AgAs15 in P-1, triclinic; HSE06; theoretical lowest direct bandgap: 1.33 eV; theoretical fundamental gap including spin–orbit effects: 0.97 eV
calcite-type BO3V; HSE06; theoretical VBM–CBM gap: 2.8 eV
RbCuHfSe3 in P21/m; r2SCAN+rVV10; Rb 4p orbital occupancy per atom: 6.0; occupied Rb 4p band center relative to the valence band maximum: -11.64 eV; Cu 3d orbital occupancy per atom: 9.7; occupied Cu 3d band center relative to the valence band maximum: -2.44 eV; Hf 5d orbital occupancy per atom: 2.7; Se 4p orbital occupancy per atom: 4.8
BrNPa in R-3m, rhombohedral; r2SCAN+rVV10; Pa 6d orbital occupancy per atom: 1.9; occupied Pa 6d band center relative to the valence band maximum: -4.67 eV; Pa 5f orbital occupancy per atom: 1.6; occupied Pa 5f band center relative to the valence band maximum: -2.21 eV; N 2p orbital occupancy per atom: 3.7; occupied N 2p band center relative to the valence band maximum: -4.26 eV